Computed values

RhHF$_5$* → RhF$_5$* + H* on Rh(111) by RPBE//rev-vdW-DF2 => forward activation barrier from the adsorbed reactant 0.07 eV
CHNC* → CH* + CN* on Ru(0001) by rev-vdW-DF2 (remark: this method missed its lab check) => forward activation barrier from the adsorbed reactant 0.49 eV
the reaction Mo(CH2CHCH2)Cp(CO)2* → MoCp(CO)2* + CH2CHCH2* on Mo(111) by RPBE//rev-vdW-DF2 => forward activation barrier from the adsorbed reactant 0.06 eV, E$_{TS}$ − E(gas-phase reactant) -1.00 eV
CHCCHC* dissociation into CHCCH* and C* on Ir(111) by rev-vdW-DF2 (remark: this method missed its lab check) => forward activation barrier from the adsorbed reactant 1.58 eV